| Formula | System | Method | Remark | IR intensity per cell with the field normal to the surface [km/mol] |
|---|---|---|---|---|
| hydroxylated (101) face of α-cristobalite SiO₂ with 4.9 OH nm⁻² present as single silanols | band of the S-H stretch of SH bonded to Hf (one mode per cell) at the reacting site after the step O-HfI3* + H2S → O-HfI2(SH)* + HI (earlier: HfI4 binds at O-H and loses I as HI), lateral cell size 1.6 nm² | r2SCAN+rVV10 | not checked against measurements; the product may have lower forms | 0.1 |